Calculated properties

DFT-r2SCAN run on ReCr4 [I4/m], (121) face finished: specific surface energy = 2.78 J m⁻²
DFT-r2SCAN run on Zr8ZnN4 [I4/m], (310) face finished: specific surface energy = 1.75 J m⁻²
DFT-r2SCAN run on HfO2 [Pbcn], (111) face finished: specific surface energy = 1.46 J m⁻²
DFT-r2SCAN run on Fe3CoAl [R-3m], (11-23) surface finished: specific surface energy = 2.54 J m⁻²
r2SCAN+rVV10 run on Ga4GeAs2Se [I-42m], (101) face finished: specific surface energy = 0.92 J m⁻²
r2SCAN+rVV10 run on Sb4(CO4)(PO4)3 [Cm], (11-1) surface (remark: perhaps lowered by a distortion) finished: specific surface energy = 0.42 J m⁻²
r2SCAN+rVV10 run on Ru5TaSc4 [P4/mmm], (001) face finished: specific surface energy = 2.47 J m⁻²
DFT-r2SCAN run on C49 TiGe2, (010) face finished: specific surface energy = 1.32 J m⁻²
r2SCAN+rVV10 run on Bi3CuLa5 [P6_3/mcm], (10-10) face finished: specific surface energy = 0.86 J m⁻²
DFT-r2SCAN run on Mg3MoN4 [Pmn21], (010) surface finished: specific surface energy = 1.22 J m⁻²
DFT-r2SCAN run on InK3P2 [Ibam], (141) face finished: specific surface energy = 0.33 J m⁻²
DFT-r2SCAN run on orthorhombic ZrCaO3, (101) face finished: specific surface energy = 1.35 J m⁻²